Si(CH₃)₂(OC(CF₃)(CHC(CF₃)(O)))* on Ir(111)
functional: rev-vdW-DF2
largest C-C bond length inside the adsorbate: 1.54 Å
longest carbon-fluorine bond length in the adsorbate: 1.36 Å

Ru(CH2)Cp(CO)2 adsorbed on Ru(0001)
functional: rev-vdW-DF2
remark: some starts fell apart, so it may be short-lived
largest C-C bond length inside the adsorbate: 1.44 Å
longest carbon-oxygen bond length in the adsorbate: 1.27 Å

[AlBr(CH₃CH(CH₂)CH₃)2] adsorbed on Al₃Ta(110) terminated by a layer of Al atoms
functional: rev-vdW-DF2
remark: some starts fell apart, so it may be short-lived
largest C-C bond length inside the adsorbate: 1.55 Å

c-[CH₂CH₂CH₂CH₂CH₂] adsorbed on NbSi₂(101̄2) with Si termination
functional: rev-vdW-DF2
largest C-C bond length inside the adsorbate: 1.55 Å

Co(CH₂CHCH)(CO)₃ on Co/Si-terminated CoSi(100)
functional: rev-vdW-DF2
largest C-C bond length inside the adsorbate: 1.48 Å
longest carbon-oxygen bond length in the adsorbate: 1.21 Å

Ru(CH3NC(CH3)NCH2)(Me-amd) adsorbed on Ru/Si-terminated CsCl-type RuSi(110), Me-amd: N,N'-dimethylacetamidinate
functional: rev-vdW-DF2
largest C-C bond length inside the adsorbate: 1.51 Å

SiH3N(C(CH3)(NCH(CH3)2))(CH(CH3)2) adsorbed on Si-terminated NiSi2(111)
functional: rev-vdW-DF2
largest C-C bond length inside the adsorbate: 1.53 Å
longest carbon-nitrogen bond length in the adsorbate: 1.49 Å
intramolecular N–Si bond length of the adsorbed species: 1.77 Å
longest silicon-hydrogen bond length in the adsorbate: 1.50 Å

Ti(N(CH3)2)Cp(NH) adsorbed on N/Ti-terminated TiN(100)
functional: rev-vdW-DF2
largest C-C bond length inside the adsorbate: 1.43 Å